Computed values

[GGA-PBEsol] Zn2SnSe2Te in Imm2: average volume per atom = 22.3 Å³/atom